W₂Mo₂SSe₇ [P3m1, no. 156], (0001) biaxial strain, ε∥ = -2.4%, ε⊥ = 0 / optB88-vdW / conduction-band effective mass 0.54 m₀
ordered W₀.₇₅Mo₀.₂₅Se₂ [Imm2, no. 44], (010) biaxial strain, ε∥ = -2.25%, ε⊥ = 0 / PBE+D3(BJ) (remark: doubtful) / conduction-band effective mass 0.41 m₀
39R-silicon carbide [R3m, no. 160], +4.5% biaxial strain parallel to (0001) / DFT-PBEsol / conduction-band effective mass 0.43 m₀; vs experimental value: unstrained SiC (α, wurtzite, P63mc): electron mass = 0.6 m_e
ordered Mg₀.₂₅Zn₀.₇₅O [P3m1, no. 156], -1.6% biaxial strain parallel to (0001) / WC / conduction-band effective mass 0.20 m₀
Hf₂TiS₆ [P3̄m1, no. 164] / rev-vdW-DF2 (remark: doubtful: the gap is so narrow that the bands may be inverted) / conduction-band effective mass 0.79 m₀
Hf₂ZrSiO₈ [R3m, no. 160] / DFT-r2SCAN / conduction-band effective mass 1.34 m₀
zinc metasilicate [Ibam, no. 72], [010] axis strained uniaxially by -0.5% / DFT (LDA) / conduction-band effective mass 0.45 m₀
ordered Si₀.₇₅Ge₀.₂₅O₂ [Pmmm, no. 47], [100] axis strained uniaxially by +0.5% / DFT-PBEsol / conduction-band effective mass 0.42 m₀